Calculated properties

* Ta(HI)NI adsorbed on N-terminated ε-TaN(10-11): rev-vdW-DF2 (remark: some starts fell apart, so it may be short-lived) shortest interfacial Ta–N bond, adsorbate Ta to surface N 2.19 angstrom, shortest bond between an Ta atom of the adsorbate and an Ta atom of the surface 2.72 angstrom, shortest interfacial I–Ta bond, adsorbate I to surface Ta 2.90 angstrom, shortest interfacial N–Ta bond, adsorbate N to surface Ta 2.08 angstrom, max. Ta-I bond length (adsorbate) 2.90 angstrom, iodine–hydrogen bond length in the adsorbate 1.69 angstrom
* TaF<sub>5</sub> on clean TiN(100), adsorbed as the whole molecule, 0.86 per square nanometre: rev-vdW-DF2 closest bonding distance of adsorbate Ta to surface N 2.04 angstrom